When NbNiAl2 [P4/mmm] is calculated with r2SCAN+rVV10, the density of states within about 0.2 eV of the Fermi level is 0.425 states/eV per atom and the mean Fermi velocity is 4.545 10⁵ m/s.

When a neutral Y vacancy in YCu2As2 [P-3m1] (30-atom cell, from the pure elements) is calculated with rev-vdW-DF2 (remark: doubtful: it includes the strain energy of another functional's geometry), the formation energy is 4.87 eV.

When a neutral Be vacancy in BeCu2I4 [I-42m] (35-atom cell) is calculated with B3LYP, the computed widest gap near the Fermi level is 3.155 eV and the largest spin moment on one atom is 0.171 μB.

When P on the Ge site (site 7 of 9) in ordered Sn0.25Ge0.5625Si0.1875 [P1] (1 in 18) is calculated with HSE06 hybrid DFT, the computed gap between filled and empty levels is 0.000 eV.

When a neutral Ga vacancy (site 2 of 2) in MgAg5Ga6 [C2/m] (36-atom cell, from the pure elements) is calculated with r2SCAN meta-GGA (remark: doubtful), the formation energy is 0.25 eV.

When the (100) face of PtPb2 [I4/mcm] (13.9 Å film) is calculated with r2SCAN meta-GGA, the density of states within about 0.2 eV of the Fermi level is 0.449 states/eV per atom.

We ran r2SCAN meta-GGA on the (11-20) surface of CuInSn [R-3m] (6.7 Å film) and found that its density of states within about 0.2 eV of the Fermi level is 0.467 states/eV per atom.

We ran GGA-PBEsol on Cu on the Zn site (site 1 of 2) in Mg3CdZn2O6 [Pmm2] (1 in 8) and found that its substitution energy is 2.61 eV.